Q: What does DFT (PBEsol) give for LuRu2Si2 in I4/mmm, tetragonal?
A: The resistivity ρ at 300 K is 16.6 μΩ-cm.

Q: What does DFT (PBEsol) give for beta-brass (CuZn) in Pm-3m?
A: The resistivity ρ at 300 K is 4.4 μΩ-cm.
Measurements on CuZn (Pm-3m) find a resistivity of 4 μΩ cm (β, 298 K, ordered, approximate, read from composition curve).

Q: What does r2SCAN meta-GGA give for hcp Lu?
A: The resistivity ρ at 300 K is 51.3 μΩ-cm.
When it is measured, the resistivity is 60 μΩ cm (hcp, 298 K).

Q: What does DFT (PBEsol) give for L12 ZrIr3 in Pm-3m, cubic ((001) plane strained biaxially by +3%, remaining dimensions unchanged)?
A: The resistivity ρ at 300 K is 13.2 μΩ-cm.